According to r2SCAN, CoLa2P in Amm2, #38 has a ħω_p (intraband, unscreened) of 2.35 eV, a lowest of the three principal unscreened plasma energies of 1.44 eV, a lowest plasmon frequency of 13.31 eV, a solar absorptivity of the opaque material of 49 %, a daylight transmission at 10 nm thickness of 33 % and a hyperbolic window width of 0.00 eV.
At the r2SCAN level, Ca3Cu2In9 in Immm, #71 shows a ħω_p (intraband, unscreened) of 4.34 eV, a lowest of the three principal unscreened plasma energies of 3.74 eV, a lowest plasmon frequency of 11.66 eV, a −ε_1/ε_2 at 633 nm of 0.14, a solar absorptivity of the opaque material of 34 % and a daylight transmission at 10 nm thickness of 17 %.
At the r2SCAN level, Ag4Mg in C2/m, #12 shows a ħω_p (intraband, unscreened) of 8.34 eV, a lowest of the three principal unscreened plasma energies of 8.02 eV, a lowest plasmon frequency of 7.35 eV, a −ε_1/ε_2 at 633 nm of 6.8, a solar absorptivity of the opaque material of 11 % and a daylight transmission at 10 nm thickness of 53 %.
According to r2SCAN, B2Ru5ScY2 in P4/mbm, #127 has a ħω_p (intraband, unscreened) of 3.72 eV, a lowest of the three principal unscreened plasma energies of 2.67 eV, a lowest plasmon frequency of 12.92 eV, a −ε_1/ε_2 at 633 nm of 0.28, a solar absorptivity of the opaque material of 39 % and a daylight transmission at 10 nm thickness of 38 %.
At the r2SCAN level, LaPdSn5 in P4/mmm shows a ħω_p (intraband, unscreened) of 5.12 eV, a lowest of the three principal unscreened plasma energies of 5.00 eV, a lowest plasmon frequency of 13.36 eV, a −ε_1/ε_2 at 633 nm of 0.59, a solar absorptivity of the opaque material of 28 % and a daylight transmission at 10 nm thickness of 18 %.
According to r2SCAN, Ga2HfPt4Y in P-6m2, #187 has a ħω_p (intraband, unscreened) of 4.59 eV, a lowest of the three principal unscreened plasma energies of 2.58 eV, a lowest plasmon frequency of 13.98 eV, a solar absorptivity of the opaque material of 45 %, a daylight transmission at 10 nm thickness of 35 % and a hyperbolic window width of 0.00 eV.
According to r2SCAN, Cr3Mo2W in Cmmm, #65 has a ħω_p (intraband, unscreened) of 6.15 eV, a lowest of the three principal unscreened plasma energies of 5.93 eV, a lowest plasmon frequency of 11.37 eV, a solar absorptivity of the opaque material of 37 %, a daylight transmission at 10 nm thickness of 11 % and a hyperbolic window width of 0.00 eV.
At the r2SCAN level, Ca3Pd2Ge7 in Cmmm shows a ħω_p (intraband, unscreened) of 4.96 eV, a lowest of the three principal unscreened plasma energies of 2.94 eV, a lowest plasmon frequency of 14.10 eV, a −ε_1/ε_2 at 633 nm of 0.60, a solar absorptivity of the opaque material of 34 % and a daylight transmission at 10 nm thickness of 29 %.
According to r2SCAN, RhTi2Zn in P4/mmm, #123 has a ħω_p (intraband, unscreened) of 4.21 eV, a lowest of the three principal unscreened plasma energies of 3.29 eV, a lowest plasmon frequency of 13.81 eV, a −ε_1/ε_2 at 633 nm of 0.14, a solar absorptivity of the opaque material of 43 % and a daylight transmission at 10 nm thickness of 28 %.
According to r2SCAN, HfMo2Nb3 in P4/mmm, #123 has a ħω_p (intraband, unscreened) of 5.75 eV, a lowest of the three principal unscreened plasma energies of 4.25 eV, a lowest plasmon frequency of 12.12 eV, a −ε_1/ε_2 at 633 nm of 0.15, a solar absorptivity of the opaque material of 34 % and a daylight transmission at 10 nm thickness of 15 %.
At the r2SCAN level, C15 LaOs2 in Fd-3m, #227 shows a ħω_p (intraband, unscreened) of 4.20 eV, a lowest plasmon frequency of 13.32 eV, a −ε_1/ε_2 at 633 nm of 0.63, a solar absorptivity of the opaque material of 32 %, a daylight transmission at 10 nm thickness of 17 % and an absorptive part ε_2 of the interband dielectric function averaged from 800 to 2500 nm of 61.
At the r2SCAN level, AgAu2Sc2 in P4/mbm, #127 shows a ħω_p (intraband, unscreened) of 4.11 eV, a lowest of the three principal unscreened plasma energies of 3.76 eV, a lowest plasmon frequency of 4.88 eV, an above-plasmon transparency window width of 0.00 eV, a −ε_1/ε_2 at 633 nm of 0.38 and a solar absorptivity of the opaque material of 40 %.
According to r2SCAN, As3Pt4Sr2 in I-4m2, #119 has a ħω_p (intraband, unscreened) of 3.12 eV, a lowest of the three principal unscreened plasma energies of 1.67 eV, a lowest plasmon frequency of 13.77 eV, a solar absorptivity of the opaque material of 50 %, a daylight transmission at 10 nm thickness of 36 % and a hyperbolic window width of 0.07 eV.
According to r2SCAN, CoRuScTi in P4mm, #99 has a ħω_p (intraband, unscreened) of 3.48 eV, a lowest of the three principal unscreened plasma energies of 3.16 eV, a lowest plasmon frequency of 12.90 eV, a solar absorptivity of the opaque material of 46 %, a daylight transmission at 10 nm thickness of 18 % and a hyperbolic window width of 0.00 eV.
According to r2SCAN, Al3Pd4Y2Zn in P-4m2, #115 has a ħω_p (intraband, unscreened) of 5.17 eV, a lowest of the three principal unscreened plasma energies of 4.13 eV, a lowest plasmon frequency of 13.32 eV, a −ε_1/ε_2 at 633 nm of 1.3, a solar absorptivity of the opaque material of 28 % and a daylight transmission at 10 nm thickness of 46 %.
According to r2SCAN, Ge2ZnZr in P4/nmm, #129 has a ħω_p (intraband, unscreened) of 2.80 eV, a lowest of the three principal unscreened plasma energies of 1.63 eV, a lowest plasmon frequency of 17.31 eV, a solar absorptivity of the opaque material of 43 %, a daylight transmission at 10 nm thickness of 19 % and a hyperbolic window width of 0.00 eV.